First-principles data

2×1-reconstructed silicon (100) surface with each dimer capped by one NH2 and one H, every NH2 at the same end along the row, reaction N-H* + SiH3(NiPr2) → N-SiH3* + HNiPr2 (first ligand exchange), lateral cell size 1.18 nm²
functional: r2SCAN+rVV10
length of the newly formed Si–N bond in the product: 1.72 Å

β-Si3N4(0001) with 6.0 NH2 and 6.0 NH per nm², reaction N-SiH(NMe2)2* + NH3 + NH3 → N-SiH(NH2)(NMe2)* + HNMe2 + NH3 (co-reactant's ligand exchange; following N-H* + SiH(NMe2)3 → N-SiH(NMe2)2* + HNMe2; the grafted Si is bonded to one NH of the surface), 1.50 nm² cell
functional: r2SCAN+rVV10
length of the newly formed Si–N bond in the product: 1.72 Å